Calculated properties

AFQMC run on lithium cadmium nitride Li4CdN2 (No. 166) finished: cohesive energy = 2.815 eV/atom
AFQMC run on SnSi5C6 (No. 157) finished: cohesive energy = 6.186 eV/atom
AFQMC run on HgTeS2 (No. 12) finished: cohesive energy = 2.336 eV/atom
AFQMC run on Ca2AlAsO6 (No. 225) finished: cohesive energy = 5.417 eV/atom
AFQMC run on magnesium carbide MgC2 (No. 12) finished: cohesive energy = 5.261 eV/atom
AFQMC run on CaInSI (No. 160) finished: cohesive energy = 3.636 eV/atom
AFQMC run on Mg2SeTe (P4/mmm) finished: cohesive energy = 3.233 eV/atom
AFQMC run on BTe (No. 164) finished: cohesive energy = 4.077 eV/atom
AFQMC run on CaGeTe2 (No. 12) finished: cohesive energy = 3.523 eV/atom
AFQMC run on B8 BaO, started as P63/mmc finished: cohesive energy = 5.079 eV/atom; vs experimental value: BaO (Fm-3m): cohesive energy = 233.3 kcal/mol (experimental atomization energy per formula unit)
AFQMC run on CuAgGe2N2O2 (No. 6) finished: cohesive energy = 4.290 eV/atom
AFQMC run on K2SeCl4 (I4/mmm) finished: cohesive energy = 2.810 eV/atom
AFQMC run on SrCO3 (No. 160) finished: cohesive energy = 5.916 eV/atom
AFQMC run on CdZnSeTe (Pmm2) finished: cohesive energy = 2.516 eV/atom
AFQMC run on K2SCl4 (No. 139) finished: cohesive energy = 2.751 eV/atom
AFQMC run on MgB2Se2S2 (No. 8) finished: cohesive energy = 4.171 eV/atom
AFQMC run on aluminum sulfide Al2S3 (No. 44) finished: cohesive energy = 4.539 eV/atom; vs experimental value: Al2S3 (P61): cohesive energy = 4.59 eV per atom (heats of formation)
AFQMC run on beryllium mercury zinc selenide BeHgZnSe3 (No. 44) finished: cohesive energy = 2.867 eV/atom
AFQMC run on B3N2As (No. 21) finished: cohesive energy = 5.362 eV/atom
AFQMC run on AlSbO4 (Cmmm) finished: cohesive energy = 5.227 eV/atom
AFQMC run on zinc-blende ZnS (No. 216) finished: cohesive energy = 3.207 eV/atom; vs experimental value: cohesive energy = 609 kJ/mol (zinc blende)
AFQMC run on ordered In0.4Al0.6P (No. 44) finished: cohesive energy = 3.948 eV/atom
AFQMC run on InAsO4 (No. 65) finished: cohesive energy = 4.258 eV/atom
AFQMC run on ZnSiN2 (No. 166) finished: cohesive energy = 4.475 eV/atom